DFT results

Crystal & Symmetry & Case & Functional & Remark & Electron affinity [eV] \\
\hline
WMoS3Se & Pmc21 & sheet, 2 layers & rVV10 & doubtful & 4.76 \\